DFT results

r²SCAN+rVV10 gives RuGa2(111) [Fddd] with a FeSe2(010) [Pnnm] overlayer an interface separation energy of 1.68 J m-2, a minimum atom–atom distance between film and substrate of 2.31 Å and an interfacial dipole energy of 0.309 eV.

r²SCAN+rVV10 predicts that ZnSnF6(11-20) [R-3] with a MgF2(100) [P42/mnm] overlayer has an interface separation energy of 1.26 J m-2, a minimum atom–atom distance between film and substrate of 1.92 Å and an interfacial dipole energy of 0.00961 eV.

r²SCAN+rVV10 predicts that Ca2SnO4(010) [Pbam] with a Bi2O3(010) [P21/c] overlayer has an interface separation energy of 0.815 J m-2, a minimum atom–atom distance between film and substrate of 2.27 Å and an interfacial dipole energy of 0.452 eV.

r²SCAN+rVV10 predicts that CsPbF3(110) [Pm-3m] with a PtS(101) [P42/mmc] overlayer, lattice match 3 has an interface separation energy of 0.602 J m-2, a minimum atom–atom distance between film and substrate of 2.04 Å and an interfacial dipole energy of 1.00 eV.

r²SCAN+rVV10 predicts that the Rh(001)/Sr-terminated orthorhombic perovskite-structured SrZrO3(010) interface (remark: this method failed a lab check: a work of adhesion's change between two substrates) has a work of interfacial separation per unit area of 1.37 J m-2, a work of adhesion (limited to the metal's work of cohesion) of 1.37 J m-2 and a wetting angle of 124 °.

r²SCAN+rVV10 gives BaNb2O6(010) [C2221] with a Cu2GeS3(010) [Cc] overlayer an interface separation energy of 0.769 J m-2, a minimum atom–atom distance between film and substrate of 1.84 Å and an interfacial dipole energy of 1.49 eV.

r²SCAN+rVV10 gives TiSi(110) [Pnma] with a SiTe2(01-11) [P-3m1] overlayer an interface separation energy of 1.56 J m-2, a minimum atom–atom distance between film and substrate of 2.54 Å and a work function difference (SiTe2 minus TiSi) of 0.333 eV.

r²SCAN+rVV10 gives PbS(100) [Fm-3m] with an InP(100) [F-43m] overlayer an interface separation energy of 0.790 J m-2, a minimum atom–atom distance between film and substrate of 2.75 Å and an interfacial dipole energy of 0.535 eV.

r²SCAN+rVV10 gives La2BiO2(101) [I4/mmm] with a Zn(0001) [P63/mmc] overlayer an interface separation energy of 0.877 J m-2, a minimum atom–atom distance between film and substrate of 2.08 Å and a work function difference (Zn minus La2BiO2) of 2.32 eV.

r²SCAN+rVV10 predicts that Cs2SnCl6(110) [Fm-3m] with a ZnS(110) [F-43m] overlayer has an interface separation energy of 0.314 J m-2, a minimum atom–atom distance between film and substrate of 2.56 Å and an interfacial dipole energy of 0.968 eV.

r²SCAN+rVV10 predicts that Cu(111) [Fm-3m] with a VRh3(111) [Pm-3m] overlayer, lattice match 2 has an interface separation energy of 3.90 J m-2, a minimum atom–atom distance between film and substrate of 2.43 Å and a work function difference (VRh3 minus Cu) of 0.307 eV.

r²SCAN+rVV10 predicts that Mg3P2(110) [Ia-3] with a ScNiSb(110) [F-43m] overlayer has an interface separation energy of 1.81 J m-2, a minimum atom–atom distance between film and substrate of 2.33 Å and an interfacial dipole energy of 0.758 eV.

r²SCAN+rVV10 gives ZrO2(001) [P42/nmc] with a Cu(100) [Fm-3m] overlayer (remark: this method failed a lab check: work of separation) an interface separation energy of 1.15 J m-2.

r²SCAN+rVV10 gives Hf5Si3(10-10) [P63/mcm] with a TaRu(101) [P4/mmm] overlayer an interface separation energy of 4.87 J m-2, a minimum atom–atom distance between film and substrate of 2.73 Å and a work function difference (TaRu minus Hf5Si3) of 0.765 eV.

r²SCAN+rVV10 predicts that F-43m InAs(110) on Fm-3m Na2Se(111) has an interface separation energy of 0.306 J m-2, a minimum atom–atom distance between film and substrate of 2.79 Å and an interfacial dipole energy of 1.38 eV.

r²SCAN+rVV10 gives Fm-3m Ac(100) on P63/mmc Ru(10-10), fit 3 an interface separation energy of 3.44 J m-2, a minimum atom–atom distance between film and substrate of 2.76 Å and a work function difference (Ac minus Ru) of -2.14 eV.

r²SCAN+rVV10 predicts that Fm-3m Al(111) on P63/mmc GaS(0001) (remark: this method failed a lab check: work of separation) has an interface separation energy of 0.319 J m-2.

r²SCAN+rVV10 predicts that CsPbCl3(110) [Pm-3m] with a La2Zr2O7(110) [Fd-3m] overlayer has an interface separation energy of 0.540 J m-2, a minimum atom–atom distance between film and substrate of 2.19 Å and an interfacial dipole energy of -0.288 eV.

r²SCAN+rVV10 gives BaCu2Se2(100) [Pnma] with a La2Si2O7(001) [P21/c] overlayer an interface separation energy of 0.874 J m-2, a minimum atom–atom distance between film and substrate of 1.88 Å and an interfacial dipole energy of -0.426 eV.

r²SCAN+rVV10 predicts that BaTiO3(11-20) [R3m] with a RhTe(10-10) [P63/mmc] overlayer, lattice match 2 (remark: this method failed a lab check: work of separation) has an interface separation energy of 0.365 J m-2.

r²SCAN+rVV10 predicts that a stack of two SnBi2Se4 monolayers (remark: this method failed a lab check: work of separation) has a separation work of 0.302 J m-2.

r²SCAN+rVV10 predicts that Nb4O5(101) [P42/nmc] with a Ta2C(10-10) [P-3m1] overlayer has an interface separation energy of 3.79 J m-2, a minimum atom–atom distance between film and substrate of 2.06 Å and a work function difference (Ta2C minus Nb4O5) of 0.570 eV.

r²SCAN+rVV10 gives InAs(110) [F-43m] with a CaMg2N2(0001) [P-3m1] overlayer an interface separation energy of 0.662 J m-2, a minimum atom–atom distance between film and substrate of 2.22 Å and an interfacial dipole energy of -1.48 eV.

r²SCAN+rVV10 predicts that R-3m RbHoO2(0001) on Fd-3m Ge(111) has an interface separation energy of 0.494 J m-2, a minimum atom–atom distance between film and substrate of 3.72 Å and an interfacial dipole energy of -3.82 eV.